First-principles data

Compound & Space group & Case & Functional & Remark & Result \\
\hline
PbS & Fm-3m & cleavage on the (111) plane, cut between atomic planes 1.73 Å apart, with Pb outermost on one side and S on the other & r²SCAN & - & tensile stress across the cleavage plane when rigidly opened by 0.15 Å 4.99 GPa; tensile stress across the cleavage plane when rigidly opened by 0.3 Å 9.05 GPa; tensile stress across the cleavage plane when rigidly opened by 0.45 Å 12.1 GPa; tensile stress across the cleavage plane when rigidly opened by 0.6 Å 14.2 GPa; tensile stress across the cleavage plane when rigidly opened by 0.8 Å 15.8 GPa; tensile stress across the cleavage plane when rigidly opened by 0.95 Å 16.1 GPa \\
additional nickel atom in the amorphous ZnSnO$_3$ matrix & - & ensemble mean over amorphous models, lowest-energy site in each & DD-PBE0 on r2SCAN geometries & not checked against measurements; a learned potential made the glass; charge or spin leaves the guest in some cells & (3+/2+) triple donor level above the valence band 0.68 eV \\
bare TiN(100) & - & ordered monolayer of the alcohol C10H5F17O (R-OH → RO* + ½ H2, R = 1H,1H,2H,2H-perfluorodecyl), 3.2 molecules per nm², 2 per cell & rev-vdW-DF2 & this kind of calculation missed its lab check; such changes were mostly too negative & change in work function after coating (Δφ) 0.82 eV \\
HfSiO4 & I41/amd & Ti migration by the interstitial mechanism, path: the lowest for long-range travel along one line, charge +4 & HSE & depends on the cell's size; a rival form or path lies close; not checked against measurements & migration volume (positive if pressure raises the barrier) 0.3 Å3; strain derivative of the migration barrier for biaxial strain in the (001) plane (tensile positive) -68 meV/%; (∂E$_m$/∂ε)_min over orientations, uniaxial stress along [100], tension positive -104 meV/%; maximum strain derivative of the migration barrier over orientations, uniaxial stress along [100] (tensile strain positive) 39 meV/% \\
Cu at the coincidence interface of Ir(111) with N-terminated wurtzite AlN(000-1) & - & one solute atom per 0.77 nm², matched at 4:3 surface cells, rotated by 30°, AlN strained by 1% and 1% & r²SCAN & not checked against measurements; an idealized interface, with no sites tried inside the AlN; the fracture surfaces are metastable & ΔE$_{seg}$ (free surface) for a solute moving from a bulk Ir substitutional site onto the Ir fracture surface, negative if bound -1.86 eV \\
S_Ni substitutional defect at the coincidence interface of NiSi$_2$(111) terminated by Si and TiN(111) terminated by N & - & most stable site, solute coverage 1 atom per 0.88 nm², 7:12 coincidence cell, 10.9° rotation, TiN strained -2.8% and -2.8% & r²SCAN & an idealized interface, with no sites tried inside the TiN & smallest S-Si spacing around the S solute 2.25 angstrom; smallest S-N spacing around the S solute 2.95 angstrom; atoms-in-molecules (AIM) charge of the S solute atom -1.38 e; Voronoi cell volume of the S solute 16.8 Å3 \\
InGaZnO4 & P2/m & Si on Ga's site next to a vacancy of In, with its cations ordered, on the In site with 6 O neighbours at a mean 2.19 Å, net spin 1 μB at charge +1 and 2 μB at charge 0, in a metastable form at charge +1 and 0 & HSE & the same atoms are lower as another defect; may be a broken-symmetry spin state; one charge is never the lowest (negative U); depends on the cell's size; such energies were too low in their lab check & vertical emission energy for radiative electron capture at charge state +1 2.27 eV; Franck-Condon photoionization energy for hole release from charge +1 0.74 eV \\
hexagonal La$_2$O$_3$(0001) hydroxylated to 10.0 OH groups per nm² & - & band of the O-H stretch of weakly hydrogen-bonded OH bonded to two La (one mode per cell) at the reacting site before the step O-H* + HfCl4 → O-HfCl3* + HCl, cell covering 1.2 square nanometres & r2SCAN+rVV10 & such values missed their lab check in r2SCAN+rVV10; one of several forms of this termination & harmonic frequency 3796 cm⁻¹; ω$_{harm}$ (D in place of H) 2762 cm⁻¹ \\
4H-SiC & - & Ti–Cl defect pair (TiSi–ClC), 4H polytype, charge +1, spin 1, on the quasi-cubic site of C and the quasi-cubic site of Si, about Cs symmetry, nucleus: Ti with 4 C at 1.96 to 2.38 Å, 1 Cl at 2.41 Å and 1 Si at 2.63 Å, part of the defect and with the most spin & HSE & not checked against measurements; the ground state is unsure & quadrupole coupling constant eQV_zz/h for titanium-47 50.8 MHz; asymmetry parameter of the electric-field-gradient (EFG) tensor 0.53 \\
gaseous Fe(CO)3(NMe3) & - & name: tricarbonyl(trimethylamine)iron & binary-encounter-Bethe (BEB) theory on G0W0 levels//ωB97X-D3(BJ) & not checked against measurements & total electron-impact ionization cross section Q$_{ion}$(50 eV) 22.6 Å²; total electron-impact ionization cross section Q$_{ion}$(70 eV) 24.8 Å²; total electron-impact ionization cross section Q$_{ion}$(100 eV) 25.0 Å²; total electron-impact ionization cross section Q$_{ion}$(200 eV) 21.2 Å²; total electron-impact ionization cross section Q$_{ion}$(500 eV) 13.2 Å²; total electron-impact ionization cross section Q$_{ion}$(1000 eV) 8.23 Å² \\
V_O with added F near the a-ZrO$_2$/a-Al$_2$O$_3$ interface & - & at a depth of 0.6 Å in amorphous ZrO$_2$ from interface 1 & HISS & one site in one model; shallow levels aren't counted & stable charge state q for any E$_F$ in the a-ZrO$_2$ gap 1 e \\
reaction WO$_2$(C$_2$H$_5$)Cl* + H* → WO$_2$Cl* + C$_2$H$_6$* on the W(110) surface & - & - & optB88-vdW//rev-vdW-DF2 & the same calculation in rev-vdW-DF2 missed its lab check & activation energy relative to the separately adsorbed reactants 1.60 eV \\
amorphous InGaZnO$_4$ with an amorphous SiO$_2$ overlayer & - & In atom (bonded to 4 O at 1.98 to 2.32 Å; 2.9 Å from the defect's centre; 1.6 Å into the amorphous SiO2 from the interface) at an O vacancy with added N (charge +5; 0.5 Å into the amorphous InGaZnO4 from the interface) in a stack & r2SCAN ΔSCF on HSE06 geometries & atoms' shifts narrowly missed their lab check; one small model of the interface; includes a wider rearrangement of the stack; an unsure alignment; atoms move off their sites; the passivant doesn't stay bonded at the defect; includes this model's interface dipole & E$_B$ − ⟨E$_B$⟩ for In 3d (average taken inside the amorphous InGaZnO$_4$ without the defect) 2.09 eV \\
orthorhombic Hf$_{0.5}$Zr$_{0.5}$O$_2$ slab between the (111) surfaces of two TiN electrodes, with a further 5.6 O atoms per square nanometre & - & added Si atom (bonded to 2 O at 1.66 to 1.78 Å and 2 Ti at 2.50 to 2.54 Å; 2.0 Å into the orthorhombic Hf0.5Zr0.5O2 from the electrode's outer plane that the polarization points towards) at Si on Hf's site (2.0 Å into the orthorhombic Hf0.5Zr0.5O2 from the electrode's outer plane that the polarization points towards) in a stack & r²SCAN & one small model of the interface; the oxide has a head-to-head domain wall; includes a wider rearrangement of the stack; atoms move off their sites & Bader partial charge q of silicon (ground state) 0.82 e; occupancy gain of the atom carrying the core hole (states within about ±1 eV of E$_F$) 0.00 \\
hydroxylated wurtzite ZnO(0001) surface with 5.6 OH per nm² in bridge sites & - & surface Zn atom (bonded to 3 O, and to N of the adsorbate; 1.1 Å below the adsorbate-free surface's top heavy atom; one of 2 alike) beside the adsorbed product of the step O-H* + ZrCp(NMe2)3 → O-Zr(C5H5)(NMe2)2* + HNMe2, adsorbate coverage of 0.92 per nm² & r2SCAN ΔSCF on r2SCAN+rVV10 geometries & its lab check passed, but had no case like this; the slab has an unscreened polarization field; the product may have lower forms & Zn 2p3/2 core-level shift from the substrate line (final-state part only) -0.06 eV \\
reaction Ti(N(CH3)2)3(Cp)* + H* → Ti(N(CH3)2)3* + CpH* on Si/Ti-terminated C54-TiSi2(131) (axes a < b < c) & - & - & harmonic transition-state theory on optB88-vdW//rev-vdW-DF2 & the same calculation in rev-vdW-DF2 missed its lab check on barriers; only an estimate, as no saddle converged & log10 k$_b$ (s⁻¹ per site, unit coverages) at 300 °C -5.2 \\